DFT results

cubic perovskite SrTiO<sub>3</sub>, Mg<sub>i</sub> center; the study of a defect (r2SCAN, against HSE06's band edges); defect formation enthalpy at mid-gap E<sub>F</sub> under the growth conditions most favourable to the defect 0.44 eV; interstitial formation energy at mid-gap (elemental reference) -0.12 eV
Pt1 S1 (No. 84), F<sub>i</sub> center; the study of a defect (r2SCAN, against HSE06's band edges); defect formation enthalpy at mid-gap E<sub>F</sub> under the growth conditions most favourable to the defect 1.73 eV; interstitial formation energy at mid-gap (elemental reference) -0.33 eV
B1 Ga7 N8 (No. 8), Pb<sub>Ga</sub> center; the study of a defect (r2SCAN, against HSE06's band edges); defect formation enthalpy at mid-gap E<sub>F</sub> under the growth conditions most favourable to the defect 3.62 eV
Bi14 Mo1 O24 (No. 1), F<sub>i</sub> center; the study of a defect (r2SCAN, against HSE06's band edges); defect formation enthalpy at mid-gap E<sub>F</sub> under the growth conditions most favourable to the defect -0.15 eV; F_i formation energy (E<sub>F</sub> at midgap, elemental F reference) -3.32 eV
S2 Te1 Zn3 (No. 9), Al<sub>Zn</sub> center; the study of a defect (r2SCAN, against HSE06's band edges); defect formation enthalpy at mid-gap E<sub>F</sub> under the growth conditions most favourable to the defect 0.09 eV
Ca5Ga6O14 (Cmc21), interstitial P; the study of a defect (r2SCAN, against HSE06's band edges); defect formation enthalpy at mid-gap E<sub>F</sub> under the growth conditions most favourable to the defect 2.80 eV; interstitial formation energy at mid-gap (elemental reference) 1.14 eV
In4 Se4 Sn1 (No. 205), Na<sub>i</sub> center; the study of a defect (r2SCAN, against HSE06's band edges); defect formation enthalpy at mid-gap E<sub>F</sub> under the growth conditions most favourable to the defect 0.03 eV; interstitial formation energy at mid-gap (elemental reference) -1.37 eV
In2 Sn1 Te1 (No. 122), Mg<sub>In</sub> center; the study of a defect (r2SCAN+rVV10, against HSE06's band edges); defect formation enthalpy at mid-gap E<sub>F</sub> under the growth conditions most favourable to the defect 1.21 eV
TeSO4 (Cc), Sb on Te's site; the study of a defect (r2SCAN, against HSE06's band edges, with one trapped carrier's self-interaction removed); defect formation enthalpy at mid-gap E<sub>F</sub> under the growth conditions most favourable to the defect 0.21 eV
O8 Pb2 Ti3 (No. 12), Zn<sub>i</sub> center; the study of a defect (r2SCAN+rVV10, against HSE06's band edges, with one trapped carrier's self-interaction removed); defect formation enthalpy at mid-gap E<sub>F</sub> under the growth conditions most favourable to the defect 0.36 eV; interstitial formation energy at mid-gap (elemental reference) -0.18 eV
Cd3 Te4 Zn1 (No. 121), H<sub>i</sub> center; the study of a defect (r2SCAN, against HSE06's band edges); defect formation enthalpy at mid-gap E<sub>F</sub> under the growth conditions most favourable to the defect 1.83 eV
rutile (TiO<sub>2</sub>), Li<sub>i</sub> center; the study of a defect (r2SCAN, against HSE06's band edges, with one trapped carrier's self-interaction removed); defect formation enthalpy at mid-gap E<sub>F</sub> under the growth conditions most favourable to the defect -0.68 eV; interstitial formation energy at mid-gap (elemental reference) -2.52 eV
As4 Be1 Ge2 Zn1 (No. 121), F<sub>i</sub> center; the study of a defect (r2SCAN, against HSE06's band edges); defect formation enthalpy at mid-gap E<sub>F</sub> under the growth conditions most favourable to the defect 3.01 eV; interstitial formation energy at mid-gap (elemental reference) -1.85 eV
sulphotsumoite (Bi<sub>3</sub>Te<sub>2</sub>S), Cl<sub>i</sub> center; the study of a defect (r2SCAN+rVV10, against HSE06's band edges); defect formation enthalpy at mid-gap E<sub>F</sub> under the growth conditions most favourable to the defect 1.34 eV; interstitial formation energy at mid-gap (elemental reference) -0.39 eV
Ag2 Ge1 O3 (No. 19), Zn<sub>i</sub> center; the study of a defect (r2SCAN, against HSE06's band edges); defect formation enthalpy at mid-gap E<sub>F</sub> under the growth conditions most favourable to the defect 1.95 eV; interstitial formation energy at mid-gap (elemental reference) -1.08 eV
Cd2 Se1 Te1 (No. 115), Cu<sub>Cd</sub> center; the study of a defect (r2SCAN+rVV10, against HSE06's band edges, with one trapped carrier's self-interaction removed); defect formation enthalpy at mid-gap E<sub>F</sub> under the growth conditions most favourable to the defect 0.51 eV
Be4 Se1 Te3 (No. 115), Cu<sub>Be</sub> center; the study of a defect (r2SCAN, against HSE06's band edges, with one trapped carrier's self-interaction removed); defect formation enthalpy at mid-gap E<sub>F</sub> under the growth conditions most favourable to the defect 0.04 eV
In4 O12 Sn3 (No. 2), I<sub>i</sub> center; the study of a defect (r2SCAN, against HSE06's band edges); defect formation enthalpy at mid-gap E<sub>F</sub> under the growth conditions most favourable to the defect 4.75 eV; interstitial formation energy at mid-gap (elemental reference) 3.69 eV
rocksalt PbSe, Co<sub>i</sub> center; the study of a defect (r2SCAN+rVV10, against HSE06's band edges); defect formation enthalpy at mid-gap E<sub>F</sub> under the growth conditions most favourable to the defect 1.48 eV; interstitial formation energy at mid-gap (elemental reference) 1.48 eV
Pb1 S1 (No. 63), N<sub>i</sub> center; the study of a defect (r2SCAN+rVV10, against HSE06's band edges); defect formation enthalpy at mid-gap E<sub>F</sub> under the growth conditions most favourable to the defect 3.11 eV; interstitial formation energy at mid-gap (elemental reference) 2.08 eV
9R-BaSiO<sub>3</sub>, Ag<sub>i</sub> center; the study of a defect (r2SCAN, against HSE06's band edges); defect formation enthalpy at mid-gap E<sub>F</sub> under the growth conditions most favourable to the defect 6.33 eV
Cu2 Hg1 S1 Si1 Te3 (No. 8), Ag<sub>i</sub> center; the study of a defect (r2SCAN+rVV10, against HSE06's band edges); defect formation enthalpy at mid-gap E<sub>F</sub> under the growth conditions most favourable to the defect 0.91 eV; interstitial formation energy at mid-gap (elemental reference) 0.86 eV
Ba3TaAs3O (Pnma), Pb on As's site; the study of a defect (r2SCAN+rVV10, against HSE06's band edges, with one trapped carrier's self-interaction removed); defect formation enthalpy at mid-gap E<sub>F</sub> under the growth conditions most favourable to the defect 1.36 eV; E<sub>form</sub> (lowest-energy defect site, midgap E<sub>F</sub>, growth conditions favouring the defect) 1.36 eV
ZnSr2S3 (#62), potassium atom occupying a zinc lattice site; the study of a defect (r2SCAN, against HSE06's band edges, with one trapped carrier's self-interaction removed); defect formation enthalpy at mid-gap E<sub>F</sub> under the growth conditions most favourable to the defect 1.88 eV
Cd1 Hg3 Se4 (No. 31), Cl<sub>i</sub> center; the study of a defect (r2SCAN, against HSE06's band edges); defect formation enthalpy at mid-gap E<sub>F</sub> under the growth conditions most favourable to the defect 0.64 eV; interstitial formation energy at mid-gap (elemental reference) -0.66 eV
BeSnAsP (Cc), Si on As's site; the study of a defect (r2SCAN, against HSE06's band edges); defect formation enthalpy at mid-gap E<sub>F</sub> under the growth conditions most favourable to the defect 1.64 eV
Cd1 P1 Sb1 Sn1 (No. 9), In<sub>Sn</sub> center; the study of a defect (r2SCAN+rVV10, against HSE06's band edges); defect formation enthalpy at mid-gap E<sub>F</sub> under the growth conditions most favourable to the defect 0.35 eV
low quartz (SiO<sub>2</sub>), Mg<sub>i</sub> center; the study of a defect (r2SCAN, against HSE06's band edges); defect formation enthalpy at mid-gap E<sub>F</sub> under the growth conditions most favourable to the defect 1.51 eV; interstitial formation energy at mid-gap (elemental reference) -0.24 eV
Cd1 Mg4 Se5 (No. 156), Tl<sub>Cd</sub> center; the study of a defect (r2SCAN+rVV10, against HSE06's band edges); defect formation enthalpy at mid-gap E<sub>F</sub> under the growth conditions most favourable to the defect 0.65 eV
As1 Be2 P3 Si2 (No. 5), Cr<sub>Si</sub> center; the study of a defect (r2SCAN, against HSE06's band edges); defect formation enthalpy at mid-gap E<sub>F</sub> under the growth conditions most favourable to the defect 1.40 eV; E<sub>form</sub> (lowest-energy defect site, midgap E<sub>F</sub>, growth conditions favouring the defect) 1.40 eV
Ge, Cu<sub>i</sub> center; the study of a defect (r2SCAN, against HSE06's band edges); defect formation enthalpy at mid-gap E<sub>F</sub> under the growth conditions most favourable to the defect 2.01 eV; interstitial formation energy at mid-gap (elemental reference) 2.01 eV
Al2 Hf1 O5 (No. 63), Fe<sub>i</sub> center; the study of a defect (r2SCAN, against HSE06's band edges); defect formation enthalpy at mid-gap E<sub>F</sub> under the growth conditions most favourable to the defect 1.10 eV; interstitial formation energy at mid-gap (elemental reference) 1.10 eV